First-principles data

formula	space group	method	formation energy [eV/atom]
YBiBr6	Fdd2	GGA-PBE	-1.4